First-principles data

When CuZr (Pm-3m, No. 221) is calculated with AM05, the calculated electronic band gap is 0.00 eV.
We ran DFT-LDA on Y4Pt3Ga (Pmm2) and found that its calculated electronic band gap is 0.00 eV.